[OFR2] Pd2CuAl4 (P4/mmm, no. 123): calculated band gap = 0.0 eV
[revM11] Na2BaSnBr6 (R3, no. 146): calculated band gap = 8.6 eV